Cu (111), bare, reaction Si(nBu)(OH)3 → C4H11O3Si* + H* (by O-H scission; Si(nBu)(OH)3 = butyltrihydroxysilane), 0.88 nm² cell / r²SCAN+rVV10 (remark: this method missed its lab check on barriers; crowded by its periodic images) / ΔE‡ (from the adsorbed state) 0.91 eV / transition-state energy referenced to the reactants at infinite separation -0.21 eV
bilayer SnS₂ in antiparallel alignment as it slides from the AbC AcB to the AbC BaC configuration, at +2% biaxial strain, sites lettered from the bottom, anions in capitals / rev-vdW-DF2 (remark: the same calculation in r2SCAN+rVV10 missed its lab check; sensitive to the choice of valence shells) / shear domain wall thickness in the FK model 3.09 nm
amorphous In-Zn oxide (In:Zn = 1:1), O atom (of a hydroxyl; neighbours Zn at 1.97 Å (which has 4 O), Zn at 2.06 Å (4 O), Zn at 2.46 Å (5 O); H at 1.024 Å; 1.02 Å from the defect) at interstitial H (charge +1; as a hydroxyl; nearest metals Zn at 2.2 Å, Zn at 2.3 Å, In at 2.4 Å, Zn at 2.8 Å and In at 2.9 Å) / LAK on r²SCAN geometries (remark: such values missed their lab check; a learned potential made the glass) / C_Q(¹⁷O) 3.06 MHz / asymmetry η_Q of the quadrupole coupling tensor 0.82
amorphous MoO₃ with 4.1 × 10¹⁴ OH/cm² (model of Mo native oxide), reaction O-H* + MoO2Cl2 → O-MoO2Cl* + HCl at a full inhibitor layer of butanethiol (bound by BuSH + OH* → C4H9S* + H2O; 4.1 per nm²), less one molecule per cell,, 1.46 nm² cell, gas at 10 Pa / transition-state theory on optB88-vdW//r²SCAN+rVV10 (remark: not checked against measurements; one patch of a glass that a learned potential made; with estimated vibrations) / activation energy for reaction out of the adsorbed state from the Arrhenius equation at 400 °C 0.85 eV / log10 of the forward rate constant from the adsorbed state (s⁻¹) at 400 °C 6.9 / log10 of the rate constant of the reverse reaction in s⁻¹ at 400 °C 12.8 / base-10 logarithm of the reactive sticking coefficient, 400 °C -2.9
gas-phase ion-pair formation e⁻ + SnH2(NH2) → SnH2⁺ (as loosely held pieces) + NH2⁻ + e⁻ / ωB97M-V//ωB97X-D3(BJ) (remark: not checked against measurements) / thermochemical onset at 0 K 9.13 eV
transition state for diffusion of B into the Si-terminated C54-TiSi2(111) surface, axes a < b < c, 1.5 B atoms/nm², between its most stable site on the surface and that up to 2.15 Å deep / rev-vdW-DF2 (remark: the clean surface is partly reconstructed) / B vib. freq. (fixed host, lower of 2 modes ⊥ to path) 494 cm^-1 / higher frequency of the two B modes orthogonal to the reaction coordinate in a rigid host 708 cm^-1
C-for-O substitution in the amorphous Al₂O₃ layer of an Ru(0001)-electrode stack, 1.3 Å from the electrode's outer plane at interface 1, at a site bonded to 2 Al + 1 Ru, 10.5×10¹³ per cm² / DFT-r2SCAN (remark: one site in one model; the defect moves or rebonds away from this site) / Bader charge transfer from defect to electrode, in electrons gained by the electrode 0.40 / minimum bond length at the C atom (C–Ru bond) 1.97 Å / net atomic charge of C from Bader analysis -1.11 e
amorphous In-Ga-Zn-O (In:Ga:Zn = 1:1:2), O atom (bonded to 1 Ga and 2 Zn; 2.78 Å from the defect) at an O vacancy holding two H (charge +2; as one H on metal and a hydroxyl; the missing O was bonded to 2 In and 2 Zn; nearest metals Zn at 1.8 Å, In at 2.1 Å, In at 2.4 Å, Zn at 3.0 Å and Ga at 3.4 Å) / HSE06 on r²SCAN geometries (remark: such values missed their lab check; a learned potential made the glass) / C_Q(¹⁷O) 5.17 MHz
B substituting for Si at the coincidence interface of C54 TiSi2(001) with Si-terminated 3C-SiC(111), substituting on the most compressed Si site, one solute atom per 0.59 nm², matched at 3:7 surface cells, rotated by 10.7°, SiC strained by 1.6% and 1%, with a the shortest axis and c the longest / DFT-r2SCAN (remark: not checked against measurements; an idealized interface, with no sites tried inside the SiC; the solute relaxes over 1 Å off that site) / segregation energy E_seg (zero: solute substituting in bulk TiSi₂, negative: bound) -0.95 eV
Ge–Ge scission by F⁻ in aqueous media (germanium modeled as the Ge(GeH₃)F₂–GeH₃ cluster), 3 further explicit waters, etchant at 1 mol/L, associative path / ωB97M-V/C-PCM//B3LYP-D4 (remark: this method missed its lab check; no saddle was found, so a constrained structure stands in for it) / relative Gibbs energy of TS1 (Ge-F formation, 25 °C, separated reactants taken as zero) 36.7 kJ mol⁻¹
Ga-doped wurtzite Zn₀.₆₇Mg₀.₃₃O with Ga on 12.5% of cation sites and charge-compensating vacancies on 6.25% of cation sites, stress-free, one quasi-random Zn23Mg16Ga6O48 cell / DFT-r2SCAN (remark: not checked against measurements) / a-axis lattice parameter 3.254 Å / c-axis lattice parameter 5.103 Å
Ni₂Si (Pnma, #62), Ni monovacancy (V_Ni) / PBEsol + transition-state theory with r²SCAN vibrations (remark: the same calculation in r2SCAN missed its lab check on diffusion in compounds) / log10 D_d ∥ a (defect diffusivity in cm²/s, T = 300 °C) -14.2
InGaZnO₄ in a low-density amorphous state at 4.75 g/cm³, Ga atom (neighbours O at 1.79, 1.85, 1.86 and 1.94 Å; nearest metal Zn at 2.76 Å; 1.73 Å from the defect) at an O vacancy (charge +2; the missing O was bonded to 2 In and 1 Ga; nearest metals Ga at 1.7 Å, In at 2.5 Å, In at 2.7 Å, Zn at 3.1 Å and In at 3.4 Å) / HSE06 ΔSCF on r²SCAN geometries (remark: not checked against measurements; a learned potential made the glass; without the cell's charged background, about 0.2 eV higher per unit of positive charge) / Ga 2p core-level shift (CLS) from the mean Ga binding energy in the pristine film 0.61 eV
production of NH₂⁻ plus IrCl₃ by dissociative attachment of a free electron to vapor-phase IrCl₃(NH₂) / B2GP-PLYP-D3(BJ)//ωB97X-D3(BJ) (remark: not checked against measurements; spin-contaminated) / thermochemical onset at 0 K 1.88 eV
the gas-phase dissociation SiH2(OEt)2⁺ → SiH(OEt)2⁺ + H / ωB97M-V//ωB97X-D3(BJ) (remark: not checked against measurements) / fragmentation energy at 0 K 0.49 eV
Ni_Co in CoSi(100) (Co/Si-terminated, site depth 0.1 Å) / RPBE on rescaled rev-vdW-DF2 geometries (remark: the same calculation in rev-vdW-DF2 missed its lab check on pure metals) / E_seg (vs. equivalent site 4.3 Å deep, negative when this site is preferred) -0.36 eV
gaseous La(SiH3)Cl2⁺, doublet, cation of: dichloro(silyl)lanthanum / ωB97X-D3(BJ) / q_Hirshfeld(La) 1.15 e / Hirshfeld group charge q(silyl) 0.28 e / Hirshfeld charge q(Cl) per atom -0.21 e / net Hirshfeld spin population at the La site 0.24 / integrated Hirshfeld spin density on the silyl group 0.75 / Hirshfeld atomic spin population of each Cl 0.01
hydroxylated m-ZrO₂(1̄11), bridging OH coverage 4.5 nm⁻², bis(cyclopentadienyl)ruthenium adsorbed, 1.33 nm² cell, gas at 10 Pa / transition-state theory on optB88-vdW//r²SCAN+rVV10 (remark: not checked against measurements) / log10 of the equilibrium fractional coverage by the intact molecule at 250 °C, ignoring reactions -4.9
pristine AlN(101̄0), C atom (bonded to 3 H and O) of intact adsorbed MeOH, coverage 1.08 per nm² / HSE06 ΔSCF on r²SCAN+rVV10 geometries (remark: not checked against measurements; at best metastable, as a reacted form is lower) / shift in carbon 1s binding energy from that of C bonded to 3 H and O in methanol vapor -0.15 eV
amorphous In-Ga-Zn-O (In:Ga:Zn = 2:1:2), In atom (bonded to 5 O at 2.05 to 2.26 Å), defect-free, quenched sample 1 / HSE06 on r²SCAN geometries (remark: such values missed their lab check, which had only other elements; a learned potential made the glass) / C_Q(¹¹⁵In) -272 MHz
Cu(111)–Rh(111) junction of two fcc metals, listed from the bottom up, matched at 13:12 surface cells, strained by up to 1.1%, each crystal's close-packed rows turned from the last one's by 16° / PBEsol + Landauer transport (remark: the same calculation in r2SCAN missed its lab check; an idealized interface) / Sharvin-corrected specific resistance 0.427 fΩ m² / electron reflection coefficient R (mean), bottom Cu side incidence 18.2 % / mean electron reflection probability for incidence from the upper Rh 59.4 % / Landauer conductance per unit area 0.9082 ×10¹⁵ S/m²
ZnEt2 adsorbed on bare TiN(100), coverage 0.56 per nm², intact / r²SCAN+rVV10 / shortest Zn(adsorbate)-N(surface) bond length 2.07 Å / maximum adsorption-induced Zn–C bond length change 0.068 Å
the gas-phase dissociative electron attachment e⁻ + InMe(SH) → In(SH)⁻ + CH3 / B2GP-PLYP-D3(BJ)//ωB97X-D3(BJ) (remark: not checked against measurements) / thermochemical onset at 0 K 0.31 eV
Hf₀.₅Zr₀.₅O₂ in the antipolar Pbca structure, dual-substituted on the cation sublattice with 3.12% Lu and 3.12% Ta, stress-free, one quasi-random Hf15Zr15LuTaO64 cell / DFT (LDA) (remark: not checked against measurements) / shortest cell edge in the pseudocubic setting 4.968 Å / intermediate pseudocubic lattice parameter 5.018 Å / longest edge of the pseudocubic cell 5.193 Å
L12 PdCu₃ / RPBE (remark: not checked against measurements) / S_F, summed over both spins 35.8 Å⁻² / average Fermi velocity 7.83 ×10⁵ m/s / density of states at the Fermi level 0.442 states/(eV atom)
Ag transport along the Σ7 symmetric tilt grain boundary of fcc Au (boundary plane (321), tilt axis [1̄11]) / DFT-PBEsol (remark: the same calculation in r2SCAN missed its lab check) / ΔE_seg (reference: most stable solute site in bulk Au, negative = segregation favored) 0.00 eV
amorphous In-Ga-Zn-O (In:Ga:Zn = 1:3:2), O atom (neighbours Ga at 1.85 Å (which has 4 O), Ga at 1.85 Å (4 O), Zn at 1.89 Å (3 O); 2.84 Å from the defect) at an O vacancy (charge 0; the missing O was bonded to 2 Ga and 1 Zn; nearest metals Ga at 1.5 Å, Ga at 1.8 Å, Zn at 2.7 Å, Ga at 3.4 Å and Zn at 3.5 Å), 1 eV broadening, energy scale calibrated to ZnO's measured peak / r²SCAN with a full core hole (remark: such values missed their lab check; a learned potential made the glass) / oxygen K-edge XAS onset (0.25 Mb cross-section threshold) 532.98 eV / O K-edge XAS intensity-weighted average energy (IWAE, 528–548 eV) 538.73 eV / photon energy of the 1st of 2 absorption maxima at the oxygen K edge 535.5 eV / photon energy of O K-edge absorption peak 2 of 2 547.1 eV
α-cristobalite SiO₂(101) at a single-silanol coverage of 4.9 groups/nm², etch step (*O)SnF3 + HF(g) + H2O(g) → *OH + H2O(g) + SnF4(g) (HF breaking the last Sn-O back bond, with H2O as the proton's relay; once the site has reacted with 2 HF; Sn in place of the reacting Si atom; the site also has a dative bond to *OH), 1.63 nm² cell / RPBE//r²SCAN+rVV10 (remark: r2SCAN+rVV10 missed its lab check on barriers; a barrierless path may exist; a higher saddle may lie on the way; a lower adsorbed state, with the proton already passed, may exist; a proton is already shared or passed in the adsorbed state; the saddle covers only a later part of the step) / intrinsic activation barrier (referenced to the adsorbed reactants) 1.16 eV
shorted SrRuO₃(001)/PbTiO₃(001)/SrRuO₃(001) MFM stack (tetragonal P4mm ferroelectric, SrO electrode termination), 17 cation planes thick, ending in TiO2, cubic perovskite SrRuO3 strained to fit the film, abrupt single-domain model, with Zr in place of all the outermost cations at its top interface, polarized toward the top interface / r²SCAN+rVV10 (remark: not checked against measurements; a band edge is near the Fermi level in r2SCAN+rVV10, so carriers may spill into the film) / zero-field out-of-plane polarisation of the structure at the centre of the film 63.1 μC cm⁻²
gaseous InH2⁻, anion of: indium dihydride / ωB97M-V//ωB97X-D3(BJ) / spin multiplicity of the lowest electronic state 1
H-covered Si(001)-2×1, with one P atom just under the site, reaction Si3H8(g) + H* → SiH3* + Si2H6(g) (exchange with a surface group; the molecule's Si atom gives one of its own H atoms to the leaving group, and takes the surface's) at a surface Si atom, 2.36 nm² cell / r²SCAN+rVV10 (remark: not checked against measurements; its electronic state is in doubt; other bonds change too) / transition-state energy relative to the adsorbed state 1.70 eV / apparent barrier referenced to separated reactants 1.27 eV / activation energy of the reverse reaction starting from the adsorbed products 1.78 eV / overall kinetic barrier for reaction and desorption (largest cumulative climb between any state and a later one) 1.70 eV
amorphous In-Ga-Zn-O (In:Ga:Zn = 5:1:6), Zn atom (bonded to 4 O at 1.93 to 2.01 Å) (the higher in coupling of 2 such), defect-free, quenched sample 1 / r²SCAN with semicore states (remark: such values missed their lab check; a learned potential made the glass) / ⁶⁷Zn quadrupole coupling constant (C_Q) 27.9 MHz